Calculated properties

CsKTl2Pb2 (P4mm); HSEsol (remark: doubtful: the k-mesh, or the interpolation on it, may be too coarse); density of states within about 0.2 eV of the Fermi level 0.192 states/eV per atom
Fe5Si (P-3m1, no. 164); PBEsol; energy of formation -0.26 eV per atom
Pb5Mg2Se2Te5 (R3m); r2SCAN; volume 30.8 Å³ per atom
NbMo3 (Immm); PBEsol; volume 15.8 Å³ per atom